DFT results

## Ti₂AlN [P6₃/mmc, no. 194], bound O–vacancy pair, with the vacancy on the N site,, O next to 6 Ti, including the vacancy's formation, O taken from H2O with release of H2, removed N referred to the pure element
DFT-r2SCAN results
remark: not checked against measurements
dissolution energy neglecting zero-point vibrations: 1.24 eV
solution energy E_sol including zero-point energy: 1.02 eV

## Hf [P63/mmc], Pt on Hf's site
DFT-r2SCAN results
remark: not checked against measurements
dissolution energy of Pt, referenced to bulk Pt: -1.19 eV

## Nb interstitial in a-Ta₄₀W₃₅Si₂₅, relaxed from the largest voids, mean over sites
PBEsol on r2SCAN geometries results
remark: not checked against measurements; a learned potential made the glass; the glass settled further at some sites
dissolution energy relative to bulk Nb: 1.21 eV

## amorphous SnO₂ network, one triplet O2 molecule, at one cell's lowest site, centred 1.83 Å from the nearest atom of the undisturbed glass, closest contact O to O 2.38 Å
PBE0-D3(BJ) on r2SCAN+rVV10 geometries results
remark: not checked against measurements; a learned potential made the glass; the search can miss sites where the gas takes an electron or reacts
solution energy E_sol (gas-phase reference, negative = bound): 1.93 eV

## OsAl [Pm3̄m, no. 221], Ar interstitial, most stable site, Ar next to 4 Al and 2 Os, host Os displaced off the lattice sites, Ar taken from Ar gas
PBEsol on rescaled r2SCAN geometries results
remark: not checked against measurements; the small cell strains the interstitial, raising its energy
dissolution energy neglecting zero-point vibrations: 12.01 eV
E_sol incl. r2SCAN ZPE: 12.06 eV

## purple plague (AuAl₂) [Fm3̄m, no. 225], Li atom occupying an Au lattice site
DFT-r2SCAN results
remark: not checked against measurements
Li impurity formation energy, referenced to bulk Li and bulk Au: 2.53 eV

## niobium disilicide (NbSi₂) [P6₂22, no. 180], Y atom occupying a Si lattice site
RPBE on r2SCAN geometries results
remark: not checked against measurements
Y impurity formation energy, referenced to bulk Y and bulk Si: 2.79 eV

## molybdenum disilicide (MoSi₂) [I4/mmm, no. 139], Rh atom occupying a Si lattice site
PBEsol on r2SCAN geometries results
remark: not checked against measurements; may not be converged with the cell's size
Rh impurity formation energy, referenced to bulk Rh and bulk Si: 2.69 eV

## ruthenium dioxide (RuO₂) [P4₂/mnm, no. 136], B interstitial, most stable site, B next to 4 O, B taken from α-rhombohedral B
PBEsol on rescaled r2SCAN geometries results
remark: not checked against measurements; run without spin, though r2SCAN would give the crystal moments
dissolution energy neglecting zero-point vibrations: -1.54 eV

## amorphous Ta₃N₅ network, one triplet O2 molecule, at one cell's lowest site, centred 2.7 Å from the nearest atom of the undisturbed glass, closest contact O to N 2.73 Å
PBE0-D3(BJ) on r2SCAN+rVV10 geometries results
remark: not checked against measurements; a learned potential made the glass; the search can miss sites where the gas takes an electron or reacts; for the intact gas, which may also react with the glass
solution energy E_sol (gas-phase reference, negative = bound): -0.05 eV

## titanium nitride (TiN) [Fm3̄m, no. 225], bound P–vacancy pair, with the vacancy on the Ti site,, P next to 3 N, including the vacancy's formation, P taken from P2 gas, removed Ti referred to the pure element
RPBE on rescaled r2SCAN geometries results
remark: not checked against measurements
dissolution energy neglecting zero-point vibrations: 5.03 eV
E_sol incl. r2SCAN ZPE: 5.07 eV

## palladium silicide (Pd₂Si) [P6̄2m, no. 189], Mn atom occupying a Pd lattice site, the lowest of the inequivalent sites, rich limits set by the pure elements or spontaneous vacancies, ignoring other compounds
optB86b-vdW on r2SCAN geometries results
remark: not checked against measurements
solution energy of Mn under Pd-rich conditions, relative to bulk Mn: 1.00 eV
solution energy of Mn under Si-rich conditions, relative to bulk Mn: -0.01 eV